Calculated properties

Crystal & Space group & System & Functional & Magnetic moment of Ti [μB] & Relaxation volume [Å³] & Shortest Ti-V distance [Å] & Shortest Ti-Al distance [Å] \\
\hline
V2AlC & P63/mmc & Ti on Al's site & r²SCAN & 0 & 2.4 & 2.74 & 2.87 \\